Computed values

## Cu3AsTe4 (I-42m), +2% uniaxial strain along [100]
DFT-PBEsol results
remark: without LO-TO splitting
highest phonon wavenumber at q = 0 (without LO–TO splitting): 196 1/cm